First-principles data

crystal, symmetry, system, theory, remark, surface energy [J/m^2]
(001)-oriented La4Pd2Ag5 surface, "P2/m, No. 10", 8.9 Å film, r2SCAN+SOC, doubtful: it includes the strain energy of another functional's geometry, 1.05